First-principles data

[PET-OMat-S (machine-learned potential)] CoPb2 [I4/mcm]: compression modulus = 48 GPa
[DFT (PBEsol)] Mg2PbSiAs4 [I-4]: calculated min. direct gap = 0.591 eV
[r2SCAN meta-GGA] Ga5N2PAs2 [R3m]: density of electronic states g(E) within roughly 0.2 eV on either side of the Fermi level = 0.068 states/eV per atom
[r2SCAN meta-GGA] Cs2Y2MgCdSe6 [Amm2], same cell size and shape as Cs2Y2MgZnSe6: static relative permittivity = 10.6